Calculated properties

## amorphous InGaZnO4 of low density (4.75 g/cm³), In atom (bonded to 5 O; 2.80 Å from the defect) at interstitial H (charge -1; as H on metal; nearest metals In at 1.9 Å, In at 2.1 Å, In at 2.8 Å, In at 2.8 Å and Zn at 2.9 Å)
LAK on r²SCAN geometries results
remark: such values missed their lab check, which had only other elements; a learned potential made the glass; the structure isn't a minimum in HSE06; usually not the lowest form at this charge; the sign means little, as η is near 1
quadrupole coupling C_Q of ¹¹⁵In: 282 MHz